cubic copper [Fm-3m, #225], Ge solute atom at the (111) surface, unreconstructed, with the A step (close-packed, with a square microfacet), on the vicinal (557) surface with terraces 12.4 Å wide, one Ge per 7.6 Å of step, with Ge as an adatom on the terrace, in an fcc hollow; DFT-PBEsol (remark: converged only to about 0.04 eV); change in work function (Φ − Φ_clean) -0.02 eV
cubic aluminum [Fm-3m, #225], atomic H_ads on the (111) face, unreconstructed, with the B step (close-packed, with a triangular microfacet), on the vicinal (332) surface with terraces 13.1 Å wide, one H per 8.5 Å of step, with H in the terrace's middle, in an hcp hollow, bonded to 3 Al of the terrace; DFT-PBEsol (remark: converged only to about 0.04 eV); change in work function (Φ − Φ_clean) 0.00 eV